Simulation summary

Crystal, Case, Functional, Remark, Result
gas-phase reaction SI → S + I, -, CCSD(T)//PBE0-D3(BJ), not checked against measurements; spin-orbit coupling is treated only roughly, bond dissociation enthalpy at 298 K 204.6 kJ/mol
gas-phase reaction AuMe3(vtms) → AuMe3 + SiMe3(vinyl), vtms: vinyltrimethylsilane, ωB97M-V//PBE0-D3(BJ), this method missed its lab check, bond dissociation enthalpy at 298 K 89.9 kJ/mol; Gibbs energy of reaction at 298 K and 1 bar 29 kJ/mol; Gibbs energy of reaction at 500 K and 1 bar -11 kJ/mol; Gibbs energy of reaction at 700 K and 1 bar -51 kJ/mol
gas-phase reaction FeI3 → FeI2 + I, -, PBE0-D3(BJ), -, bond dissociation enthalpy at 298 K 132.0 kJ/mol; reaction entropy at 298 K and 1 bar 115 J/(mol K)
gas-phase reaction YCp3(SMe2) → YCp3 + Me2S, -, PBE0-D3(BJ), not checked against measurements, bond dissociation enthalpy at 298 K 64.1 kJ/mol; reaction entropy at 298 K and 1 bar 160 J/(mol K)
gas-phase reaction Hf(NMe2)3(OEt) → Hf(NMe2)2(OEt) + NMe2, -, PBE0-D3(BJ), not checked against measurements, bond dissociation enthalpy at 298 K 370.6 kJ/mol; reaction entropy at 298 K and 1 bar 183 J/(mol K)
the gas-phase reaction SiH3(SMe) → SiH3 + SMe, -, ωB97M(2)//PBE0-D3(BJ), not checked against measurements, bond dissociation enthalpy at 298 K 352.3 kJ/mol
gas-phase reaction SnCl4(NH3) → SnCl4 + NH3, -, PBE0-D3(BJ), not checked against measurements, bond dissociation enthalpy at 298 K 62.2 kJ/mol; reaction entropy at 298 K and 1 bar 133 J/(mol K)
the gas-phase reaction B(GeH3)Cl2 → BCl2 + GeH3, -, PBE0-D3(BJ), not checked against measurements, bond dissociation enthalpy at 298 K 327.0 kJ/mol; reaction entropy at 298 K and 1 bar 149 J/(mol K)
gas-phase reaction GaH2Et → GaHEt + H, -, ωB97M(2)//PBE0-D3(BJ), not checked against measurements, bond dissociation enthalpy at 298 K 337.7 kJ/mol
gas-phase reaction MoO(NEtMe)4 → MoO(NEtMe)3 + NEtMe, -, ωB97M(2)//PBE0-D3(BJ), not checked against measurements, bond dissociation enthalpy at 298 K 174.9 kJ/mol
gas-phase reaction Cu(acnac)2 → Cu(acnac) + acnac, acnac: 4-methylamino-3-penten-2-onato, r2SCAN-D4//PBE0-D3(BJ), not checked against measurements, bond dissociation enthalpy at 298 K 299.7 kJ/mol
gas-phase reaction ZrF4(OH2) → ZrF4 + H2O, -, r2SCAN-D4//PBE0-D3(BJ), not checked against measurements, bond dissociation enthalpy at 298 K 68.6 kJ/mol